Simulation summary

Task: estimate the r2SCAN ΔSCF on r2SCAN+rVV10 geometries result for a surface W atom (bonded to 10 W, and to Si of the adsorbate; 0.1 Å above the adsorbate-free surface's top heavy atom) beside reacted SiH2Cl2 (split into SiH2 (on W) and 2 × Cl (on W)) on pristine tungsten (110) substrate (adsorption density 0.88 nm⁻²) (remark: its lab check passed, but had no case like this; other products may be lower).
Answer: binding energy E_b of the tungsten 4f7/2 level with respect to the Fermi energy after calibration to one experimental line 31.18 eV, XPS chemical shift of W 4f7/2 from the substrate component -0.21 eV, W 4f7/2 BE shift from the substrate line (initial-state part only) -0.05 eV and final-state contribution to the W 4f7/2 core-level shift relative to the substrate peak -0.16 eV